Computed values

With HSE06 ΔSCF on r²SCAN geometries, we obtain for an O atom (neighbours Ga at 1.84 Å (which has 5 O), Ga at 1.86 Å (4 O), Ga at 1.96 Å (3 O); 2.85 Å from the defect) at an O vacancy (charge 0; the missing O was bonded to 3 Ga; nearest metals Ga at 1.5 Å, Ga at 1.9 Å, Ga at 2.2 Å, Ga at 3.1 Å and Zn at 3.4 Å) in amorphous gallium zinc oxide with an atomic Ga:Zn ratio of 2:1 (remark: not checked against measurements; a learned potential made the glass; includes a lasting rearrangement of the glass) a core-level O 1s binding-energy shift (relative to its element's mean in the defect-free film) of 0.05 eV.
Calculations on an O atom (bonded to C and Hf; one of 4 alike) of intact adsorbed Hf(OEt)4 on am-SiO2 with a surface concentration of 4.1 Si-CH3 moieties per nm² (surface coverage 0.34 nm⁻²) with HSE06 ΔSCF on r²SCAN+rVV10 geometries (remark: not checked against measurements; one small patch, and a learned potential made the glass) yield a core-level O 1s binding-energy shift (relative to O bonded to C and Hf in gaseous Hf(OEt)4, a mean over 4 such atoms) of -0.92 eV.
With PBEsol ΔSCF on HSE06 geometries, we obtain for an O atom (bonded to 3 Hf at 2.00 to 2.10 Å; 2.3 Å from the defect's centre; 3.2 Å into the amorphous HfO2 from the interface) at an O vacancy (charge +2; 5.5 Å into the amorphous HfO2 from the interface) in a stack of a-HfO2 on a-In3GaZn2O8 (remark: atoms' shifts narrowly missed their lab check; one small model of the interface; includes a wider rearrangement of the stack; atoms move off their sites; not converged with the cell's size) a core-level O 1s binding-energy shift (relative to the same atom without the defect) of 0.37 eV and an initial-state part of the O 1s shift (relative to the same atom without the defect) of 0.35 eV.
Calculations on an O atom (bonded to 2 Si at 1.59 to 1.78 Å with an angle of 120°; 2.3 Å from the defect's centre; 5.8 Å into the amorphous SiO2 from the other interface) at interstitial H (charge -1; 6.0 Å into the amorphous SiO2 from the interface) in a stack of SiO2/Si(111) with r²SCAN ΔSCF on HSE06 geometries (remark: atoms' shifts narrowly missed their lab check; one small model of the interface) yield a core-level O 1s binding-energy shift (relative to the mean line inside the amorphous SiO2 without the defect) of -2.51 eV.
With r²SCAN ΔSCF, we obtain for an O atom (neighbours In at 2.01 Å (which has 4 O), In at 2.14 Å (5 O), In at 2.24 Å (6 O); 2.52 Å from the defect) at an O vacancy (charge 0; the missing O was bonded to 2 In and 1 Ga; nearest metals In at 1.6 Å, Ga at 1.7 Å, In at 2.2 Å, In at 3.1 Å and Zn at 3.5 Å) in amorphous In-Ga-Zn oxide (In:Ga:Zn = 3:1:1) (remark: not checked against measurements; a learned potential made the glass) a core-level O 1s binding-energy shift (relative to its element's mean in the defect-free film) of 0.01 eV.
Calculations on an O atom (bonded to H and C) of intact adsorbed CF3COOH on clean Ge(100)-p(2×2) surface with asymmetric dimers (surface coverage 0.78 nm⁻²) with r²SCAN ΔSCF on r²SCAN+rVV10 geometries (remark: not checked against measurements) yield a core-level O 1s binding-energy shift (relative to O bonded to H and C in gaseous CF3COOH) of -3.92 eV, an initial-state part of the O 1s shift (relative to O bonded to H and C in gaseous CF3COOH) of -1.63 eV and a final-state (screening) part of the O 1s shift (relative to O bonded to H and C in gaseous CF3COOH) of -2.29 eV.
Calculations on an O atom (neighbours Ga at 1.83 Å (which has 5 O), Ga at 1.89 Å (5 O), Zn at 1.98 Å (4 O); 2.36 Å from the defect) at an O vacancy with one H 2.3 Å away (charge -1; as H on metal; the missing O was bonded to 1 In, 2 Ga and 1 Zn; the metals nearest to the vacant site are Ga at 1.6 Å, In at 1.7 Å, Ga at 2.5 Å, Zn at 2.6 Å and In at 3.7 Å) in non-crystalline In–Ga–Zn oxide with [In]:[Ga]:[Zn] = 1:2:1 with r²SCAN ΔSCF (remark: not checked against measurements; a learned potential made the glass; metals trap two of the electrons, and in HSE06 such forms are almost never as stable as charge +1; without the cell's charged background, about 0.2 eV higher per unit of positive charge) yield a core-level O 1s binding-energy shift (relative to its element's mean in the defect-free film) of -0.41 eV.
Calculations on an O atom (of a hydroxyl; neighbours In at 2.19 Å (which has 6 O), In at 2.23 Å (5 O), In at 2.23 Å (5 O); H at 0.986 Å; 0.99 Å from the defect) at interstitial H (charge +1; as a hydroxyl; nearest metals Zn at 2.3 Å, In at 2.6 Å, In at 2.7 Å, In at 2.7 Å and In at 2.8 Å) in amorphous indium zinc oxide with an atomic In:Zn ratio of 2:1 with LAK ΔSCF on r²SCAN geometries (remark: a learned potential made the glass; the structure isn't a minimum in HSE06; without the cell's charged background, about 0.2 eV higher per unit of positive charge) yield a core-level O 1s binding-energy shift (relative to its element's mean in the defect-free film) of 1.56 eV.
With PBEsol ΔSCF on HSE06 geometries, we obtain for an O atom (bonded to 2 Si at 1.64 Å with an angle of 166°; 2.2 Å from the defect's centre; 0.4 Å into the amorphous Si4O5N2 from the interface) at an N vacancy (charge 0; spin moment 1 μB; 0.4 Å into the amorphous Si4O5N2 from the interface) in a stack of Si4O5N2/Si(001) (remark: atoms' shifts narrowly missed their lab check; one small model of the interface; the mean of any spin-split line) a core-level O 1s binding-energy shift (relative to the same atom without the defect) of -0.06 eV.
With LAK ΔSCF on r²SCAN geometries, we obtain for an O atom (neighbours Zn at 1.91 Å (which has 4 O), Zn at 1.92 Å (4 O), Zn at 1.99 Å (4 O), Zn at 2.05 Å (4 O); 3.51 Å from the defect) at an O vacancy holding one H (charge +1; as H on metal; the missing O was bonded to 1 Ga and 3 Zn; nearest metals Ga at 1.8 Å, Zn at 2.0 Å, Zn at 2.3 Å, Zn at 3.1 Å and Ga at 3.4 Å) in amorphous gallium zinc oxide with an atomic Ga:Zn ratio of 1:2 (remark: not checked against measurements; a learned potential made the glass; includes a lasting rearrangement of the glass; without the cell's charged background, about 0.2 eV higher per unit of positive charge) a core-level O 1s binding-energy shift (relative to its element's mean in the defect-free film) of -0.02 eV.
With r²SCAN ΔSCF, we obtain for an O atom (neighbours Zn at 1.97 Å (which has 4 O), Zn at 2.09 Å (5 O), In at 2.10 Å (5 O), In at 2.18 Å (6 O)) in non-crystalline In–Ga–Zn oxide with [In]:[Ga]:[Zn] = 2:1:2 (defect-free, melt-quenched sample 7) (remark: not checked against measurements; a learned potential made the glass) a core-level O 1s binding-energy shift (relative to its element's mean in the defect-free film) of -0.44 eV.
With r²SCAN ΔSCF, we obtain for an O atom (neighbours Zn at 1.92 Å (which has 4 O), Zn at 1.96 Å (4 O), Zn at 2.04 Å (5 O), Zn at 2.07 Å (4 O)) in amorphous gallium zinc oxide with an atomic Ga:Zn ratio of 1:5 (defect-free, melt-quenched sample 3) (remark: not checked against measurements; a learned potential made the glass) a core-level O 1s binding-energy shift (relative to its element's mean in the defect-free film) of -0.14 eV.
Calculations on an O atom (in CO; bonded to C, and to W of the surface) of the adsorbed product of the step Ni(CO)4 → Ni(CO)3* + CO* on clean W(110) (surface coverage 0.88 nm⁻²) with RPBE ΔSCF on r²SCAN+rVV10 geometries (remark: not checked against measurements; the product may have lower forms) yield a core-level O 1s binding-energy shift (relative to O bonded to C in gaseous Ni(CO)4, after adding the adsorbate-free surface's work function) of -4.38 eV.
With PBEsol ΔSCF on r²SCAN+rVV10 geometries, we obtain for an O atom (bonded to C, and to Al of the surface; O-C 1.33 Å, O-surface Al 1.77 Å; one of 2 alike) of intact adsorbed Mo(CO)6 on clean AlN(10-10) (surface coverage 1.08 nm⁻²) (remark: not checked against measurements; a bond of the surface opens) a core-level O 1s binding-energy shift (relative to O bonded to C in gaseous hexacarbonylmolybdenum) of -3.68 eV.
With PBEsol ΔSCF on r²SCAN geometries, we obtain for an O atom (bonded to 1 W at 2.10 Å and 2 Hf at 2.13 to 2.17 Å; 2.5 Å from the defect's centre; 2.2 Å into the monoclinic HfO2(010) from the electrode's outer plane) at an O vacancy (3.9 Å into the monoclinic HfO2(010) from the electrode's outer plane) in a stack of (010)-oriented monoclinic HfO2 between (110)-oriented tungsten electrodes with an additional 5.6 oxygen atoms per square nanometre (remark: atoms' shifts narrowly missed their lab check; one small model of the interface; includes a wider rearrangement of the stack) a core-level O 1s binding-energy shift (relative to the same atom without the defect) of -0.91 eV, an initial-state part of the O 1s shift (relative to the same atom without the defect) of -1.14 eV and a final-state (screening) part of the O 1s shift (relative to the same atom without the defect) of 0.23 eV.
Calculations on an O atom (bonded to 2 Al at 1.69 to 1.70 Å with an angle of 137°; 3.1 Å from the defect's centre; 1.4 Å into the amorphous Al2O3 from the interface) at an O vacancy (charge 0; 1.0 Å into the amorphous Al2O3 from the interface) in a stack of Al2O3/As-terminated In0.5Ga0.5As(001) with r²SCAN ΔSCF on HSE06 geometries (remark: atoms' shifts narrowly missed their lab check; one small model of the interface; the alloy is an ordered stand-in; includes a wider rearrangement of the stack) yield a core-level O 1s binding-energy shift (relative to the same atom without the defect) of -1.87 eV.
With r²SCAN ΔSCF, we obtain for a Mg_Ga-S_O pair in beta-gallium oxide (C2/m) (charge +3, on the O site with 3 Ga at 1.84 to 1.94 Å and the Ga site with 6 O at 1.94 to 2.07 Å, atom: O with 1 S at 1.61 Å, 1 Ga at 1.94 Å and 1 Mg at 2.20 Å, 1.6 Å from the defect) (remark: such values missed their lab check) a core-level O 1s binding-energy shift (relative to the same site in the perfect crystal) of 3.09 eV, a core-level O 1s binding-energy shift (relative to the mean over O's sites in the perfect crystal) of 2.86 eV, an initial-state part of the O 1s shift (relative to the same site in the perfect crystal) of 3.02 eV and a final-state (screening) part of the O 1s shift (relative to the same site in the perfect crystal) of 0.07 eV.
Calculations on an O atom (bonded to 3 Al at 1.75 to 1.99 Å; 2.7 Å from the defect's centre; 1.3 Å into the amorphous Al2O3 from the interface) at an O vacancy with added H (charge +1; 0.9 Å into the amorphous Al2O3 from the interface) in a stack of a-Al2O3/(-201) β-Ga2O3 heterostructure with PBEsol ΔSCF on HSE06 geometries (remark: atoms' shifts narrowly missed their lab check; one small model of the interface; the glass has partly ordered) yield a core-level O 1s binding-energy shift (relative to the same atom without the defect) of 0.50 eV, an initial-state part of the O 1s shift (relative to the same atom without the defect) of 0.51 eV and a final-state (screening) part of the O 1s shift (relative to the same atom without the defect) of -0.01 eV.
Calculations on an O atom (neighbours Ga at 1.87 Å (which has 5 O), Zn at 1.93 Å (4 O), Zn at 2.00 Å (3 O); 3.2 Å from the defect) at an O vacancy (charge 0; the missing O was bonded to 1 Ga and 3 Zn; nearest metals Zn at 1.6 Å, Zn at 1.6 Å, Zn at 1.9 Å, Ga at 2.2 Å and Ga at 3.2 Å) in amorphous gallium zinc oxide with an atomic Ga:Zn ratio of 1:1 with r²SCAN ΔSCF (remark: not checked against measurements; a learned potential made the glass) yield a core-level O 1s binding-energy shift (relative to its element's mean in the defect-free film) of -0.56 eV.
Calculations on an O atom (bonded to 3 Al at 1.78 to 1.83 Å; 4.1 Å from the defect's centre; 2.2 Å into the amorphous Al2O3 from the interface) at Sn on Ga's site with added H (charge 0; 1.1 Å into the amorphous InGa3Zn2O8 from the interface) in a stack of a-Al2O3 on a-InGa3Zn2O8 with r²SCAN ΔSCF on HSE06 geometries (remark: atoms' shifts narrowly missed their lab check; one small model of the interface) yield a core-level O 1s binding-energy shift (relative to the same atom without the defect) of -0.07 eV.
Calculations on an O atom (neighbours Ga at 1.88 Å (which has 5 O), Ga at 1.88 Å (5 O), Ga at 1.93 Å (5 O); 3.79 Å from the defect) at interstitial H (charge -1; as H on metal; nearest metals Ga at 1.6 Å, Ga at 2.1 Å, Ga at 2.5 Å, Ga at 3.0 Å and Ga at 3.7 Å) in amorphous gallium zinc oxide with an atomic Ga:Zn ratio of 5:1 with r²SCAN ΔSCF (remark: not checked against measurements; a learned potential made the glass; usually not the lowest form at this charge; includes a lasting rearrangement of the glass; without the cell's charged background, about 0.2 eV higher per unit of positive charge) yield a core-level O 1s binding-energy shift (relative to its element's mean in the defect-free film) of -0.92 eV.
Calculations on an O atom (neighbours Ga at 1.86 Å (which has 4 O), In at 2.09 Å (5 O), In at 2.18 Å (4 O); 2.62 Å from the defect) at an O vacancy holding one H (charge -1; as H on metal; the missing O was bonded to 2 In and 1 Ga; nearest metals In at 1.6 Å, Ga at 1.8 Å, In at 2.5 Å, Ga at 3.1 Å and Ga at 3.3 Å) in amorphous indium gallium oxide with an atomic In:Ga ratio of 1:2 with HSE06 ΔSCF on r²SCAN geometries (remark: not checked against measurements; a learned potential made the glass; metals trap two of the electrons, and in HSE06 such forms are almost never as stable as charge +1; without the cell's charged background, about 0.2 eV higher per unit of positive charge) yield a core-level O 1s binding-energy shift (relative to its element's mean in the defect-free film) of -0.81 eV.
Calculations on an O_P-Si_In pair in cubic indium phosphide (F-43m) (charge 0, atom: O with 1 Si at 1.62 Å and 1 In at 2.25 Å, part of the defect) with HSE06 ΔSCF on r²SCAN geometries (remark: such values missed their lab check; one k-point can split like atoms by about 0.3 eV) yield a core-level O 1s binding-energy shift (relative to O on P's site at charge +1) of -0.58 eV.
Calculations on a v_Sc-H_i pair in bixbyite scandium oxide (charge 0, on the Sc site with 6 O at 2.08 to 2.16 Å, atom: O with 1 O at 1.51 Å and 3 Sc at 2.17 to 2.31 Å, 4.3 Å from the defect) with r²SCAN ΔSCF (remark: such values missed their lab check; less sure, as charge may have moved towards the hole) yield a core-level O 1s binding-energy shift (relative to the perfect crystal) of 2.79 eV and a final-state (screening) part of the O 1s shift (relative to the perfect crystal) of 0.00 eV.
Calculations on an O atom (bonded to 1 H at 0.96 Å and 2 Hf at 2.13 Å; bonded to the added H; 1.6 Å into the amorphous HfO2 from the interface) at an O vacancy with added H (charge +3; 0.9 Å into the amorphous HfO2 from the interface) in a stack of non-crystalline HfO2 on top of a single WSe2 monolayer with HSE06 ΔSCF on HSE06+D3(BJ) geometries (remark: atoms' shifts narrowly missed their lab check; one small model of the interface; includes a wider rearrangement of the stack; an unsure alignment; atoms move off their sites; the passivant doesn't stay bonded at the defect) yield a core-level O 1s binding-energy shift (relative to the mean line inside the amorphous HfO2 without the defect) of 2.14 eV.
With LAK ΔSCF on r²SCAN geometries, we obtain for an O atom (of a hydroxyl; neighbours Ga at 2.02 Å (which has 5 O), Ga at 2.04 Å (6 O), Ga at 2.23 Å (5 O); H at 0.969 Å; 0.97 Å from the defect) at interstitial H (charge -1; as a hydroxyl; nearest metals Ga at 2.4 Å, Ga at 2.5 Å, In at 2.6 Å, Ga at 2.7 Å and In at 2.9 Å) in non-crystalline In–Ga–Zn oxide with [In]:[Ga]:[Zn] = 2:3:1 (remark: a learned potential made the glass; it may ionize in a larger cell; metals trap two of the electrons, and in HSE06 such forms are almost never as stable as charge +1; without the cell's charged background, about 0.2 eV higher per unit of positive charge) a core-level O 1s binding-energy shift (relative to its element's mean in the defect-free film) of 1.46 eV.
With HSE06 ΔSCF, we obtain for an O atom (bonded to 1 Zn at 2.03 Å and 2 In at 2.09 to 2.10 Å; 2.6 Å from the defect's centre; 3.1 Å into the amorphous InGaZnO4 from the interface) at a Ga vacancy with added H (charge 0; 1.3 Å into the amorphous InGaZnO4 from the interface) in a stack of a-SiO2 on a-InGaZnO4 (model 2) (remark: atoms' shifts narrowly missed their lab check; one small model of the interface; includes a wider rearrangement of the stack; atoms move off their sites) a core-level O 1s binding-energy shift (relative to the mean line inside the amorphous InGaZnO4 without the defect) of -0.65 eV.
Calculations on an O atom (bonded to H and C; donating an H bond to O) of intact adsorbed hexafluoroacetylacetone (enol) on amorphous Al2O3 with 7.2 F per nm² (coverage 0.90 per nm²) with HSE06 ΔSCF on r²SCAN+rVV10 geometries (remark: not checked against measurements; one small patch, and a learned potential made the glass; the surface is metastable, as it has a lower form) yield a core-level O 1s binding-energy shift (relative to O bonded to H and C in gaseous Hhfac) of 0.19 eV.
With HSE06 ΔSCF, we obtain for an O atom (bonded to 3 Hf at 2.01 to 2.04 Å; 2.2 Å from the defect's centre; 1.3 Å into the amorphous HfO2 from the SiO2/HfO2 interface nearest the channel's upper face) at an O vacancy (charge 0; 0.6 Å into the amorphous SiO2 from the SiO2/HfO2 interface nearest the channel's upper face) in a stack of HfO2/SiO2 bilayer on (110) silicon (remark: atoms' shifts narrowly missed their lab check; one small model of the interface; includes this model's interface dipole) a core-level O 1s binding-energy shift (relative to the mean line inside the amorphous SiO2 on the channel's upper face without the defect) of -1.34 eV.
With HSE06 ΔSCF, we obtain for an O atom (bonded to 1 Zn at 1.95 Å and 2 In at 2.07 Å; 5.7 Å from the defect's centre; 6.8 Å into the amorphous In3GaZn2O8 from the interface) at an O vacancy (charge 0; 6.8 Å into the amorphous In3GaZn2O8 from the interface) in a stack of a-Al2O3 on a-In3GaZn2O8 (remark: atoms' shifts narrowly missed their lab check; one small model of the interface; includes a wider rearrangement of the stack; atoms move off their sites) a core-level O 1s binding-energy shift (relative to the same atom without the defect) of -0.22 eV.
With r²SCAN ΔSCF on r²SCAN+rVV10 geometries, we obtain for an O atom (in C3H7O; bonded to C, and to Si of the surface) of reacted AlMe2(OiPr) (split into Al (on N), 2 × CH3 (on Si) and C3H7O (on Si)) on bare (0001) face of beta-Si3N4 (surface coverage 0.67 nm⁻²) (remark: not checked against measurements; the surface is metastable, as it has a lower form; other products may be lower) a core-level O 1s binding-energy shift (relative to O bonded to C and Al in gaseous AlMe2(OiPr)) of 0.64 eV, an initial-state part of the O 1s shift (relative to O bonded to C and Al in gaseous AlMe2(OiPr)) of 1.88 eV and a final-state (screening) part of the O 1s shift (relative to O bonded to C and Al in gaseous AlMe2(OiPr)) of -1.24 eV.
With r²SCAN ΔSCF on HSE06 geometries, we obtain for an O atom (bonded to 3 Hf at 2.05 to 2.20 Å; 3.4 Å from the defect's centre; 1.9 Å into the amorphous HfO2 from the interface) at a Ge dangling bond (backed by three Ge) (charge -1; 0.2 Å into the Ge from the interface) in a stack of HfO2/Ge(001) (remark: atoms' shifts narrowly missed their lab check; one small model of the interface; includes a wider rearrangement of the stack) a core-level O 1s binding-energy shift (relative to the same atom without the defect) of 0.16 eV.